According to transition-state theory on HSE06-D3(BJ)//r2SCAN+rVV10, the reaction O-[C4H12NSi]* + Ru(EtCp)2 → O-Ru(EtCp)* + [C4H12NSi]EtCp (Ru(EtCp)2 = bis(ethylcyclopentadienyl)ruthenium) at a full inhibitor layer of bis(dimethylamino)dimethylsilane (bound by SiMe2(NMe2)2 + H* → SiC4H12N* + C2H7N; 1.4 per nm²), less one molecule per cell, on Cu2O(100) with 5.6 bridging OH per nm² (a model of copper's native oxide) (1.43 nm² cell, gas at 10 Pa) (remark: not checked against measurements; from a constrained structure, not a true saddle; with estimated vibrations) has a log10 k_fwd (k_fwd in s⁻¹, adsorbed reactant) at 250 °C of -35.6.
At the r2SCAN ΔSCF level, a Zn atom (neighbours O at 1.83, 1.91 and 2.20 Å; H at 1.65 Å; nearest metal Ga at 2.74 Å; 1.65 Å from the defect) at an O vacancy holding one H (charge +1; as H on metal; the missing O was bonded to 1 In and 3 Zn; nearest metals Zn at 1.8 Å, In at 2.1 Å, Zn at 2.3 Å, Zn at 2.5 Å and Zn at 3.6 Å) in amorphous In-Ga-Zn-O (In:Ga:Zn = 1:1:2) (remark: not checked against measurements; a learned potential made the glass; without the cell's charged background, about 0.2 eV higher per unit of positive charge) shows a zinc 2p core-level binding energy minus its mean value in the film without defects of 0.36 eV.